crystal; system; method; remark; log10(R_W(110)/R_Si3N4) for uptake at 250 °C; log10(R_W(110)/R_Si3N4) for uptake at 400 °C; log10(R_W(110)/R_Si3N4) for uptake at 550 °C
bare W(110) vs. amorphous Si3N4, NH2 and NH densities 4.3 and 4.3 nm⁻²; "initial uptake of MoCl5 after the inhibitor aniline (100 Pa; a full layer wherever it stays), at 10 Pa precursor"; transition-state theory on optB88-vdW//r2SCAN+rVV10 (no better than guessing on published processes); "r2SCAN+rVV10 missed its lab check on sticking probabilities; first steps on ideal surfaces, not a film's selectivity; one patch of a glass that a learned potential made; the slab has a lower form; this approach missed its lab check on selectivity; uptake on Si3N4 may be too high; uptake on W(110) may be too high"; 0.0; 0.0; 0.4